Simulation summary

With r2SCAN+rVV10, we obtain for CsGeIBr2 [P4mm, #99] a net spin moment of 0.00 μ_B/atom.
Calculations on CsPd2Br5 [C2/c, #15] with r2SCAN+rVV10 yield a net spin moment of 0.00 μ_B/atom.
With r2SCAN, we obtain for LaRuIrO6 [P312, #149] a net spin moment of 0.00 μ_B/atom.
Calculations on PbUTe2O8 [P21/c, #14] with r2SCAN+rVV10 yield a net spin moment of 0.00 μ_B/atom.
Calculations on Ce3Mn2N6 [I4/mmm, #139] with r2SCAN yield a net spin moment of 0.00 μ_B/atom.
With r2SCAN+rVV10, we obtain for 1T-PdS2 a net spin moment of 0.00 μ_B/atom.
With r2SCAN+rVV10, we obtain for CrTiO3 [P-1] a net spin moment of 0.00 μ_B/atom.
With r2SCANh, we obtain for Tl2CoPdF6 [P4/mmm, #123] a net spin moment of 0.00 μ_B/atom.